Computed values

## a single Co adatom on Cu(111) with Au in a quarter of its top layer
r2SCAN+rVV10 results
remark: this method missed its lab check on metal adatoms; the added element's arrangement is assumed
energy of adsorption from the free atom (negative for stable adsorption): -3.131 eV